[r2SCAN+rVV10] clean (010)-oriented NiSi surface (Pnma convention, b shorter than a and c), surface Si atom (bonded to 4 Ni, and to C and Co of the adsorbate; 0.2 Å above the adsorbate-free surface's top heavy atom) beside intact adsorbed CoCp(CO)2, θ = 0.89 nm⁻² (remark: the thin slab distorts; the surface is metastable, as it has a lower form; partly dissociated, with a bond stretched by over 18%): shortest Si–Ni bond length = 2.28 angstrom, maximum Si–Ni bond length = 2.42 angstrom, interatomic distance of the Si-C bond (substrate to adsorbate) = 2.22 angstrom, interatomic distance of the Si-Co bond (substrate to adsorbate) = 2.24 angstrom